{"compound": "Mn5Sc3Ti4O16", "space_group": "Pm, monoclinic", "system": "(110) surface plane", "method": "r2SCAN", "surface energy σ [J/m2]": 1.17}